Calculated properties

crystal; theory; remark; result
adsorbed Mo(CO)6 on Mo(321); rev-vdW-DF2; some starts fell apart, so it may be short-lived; "shortest Mo-Mo bond length at the adsorbate/surface interface 2.89 Å; nearest surface Mo distance from adsorbate C 2.13 Å; nearest surface Mo distance from adsorbate O 2.12 Å; longest Mo-C bond length in the adsorbate 2.30 Å; longest C-O bond length in the adsorbate 1.43 Å"
MoOCl3 on Mo/N-terminated β-Mo2N(001); rev-vdW-DF2; -; "shortest Mo-Mo bond length at the adsorbate/surface interface 2.78 Å; nearest surface Mo distance from adsorbate Cl 2.47 Å; nearest surface Mo distance from adsorbate O 2.01 Å; longest Mo-Cl bond length in the adsorbate 2.49 Å; d(Mo–O) in the adsorbate 1.82 Å"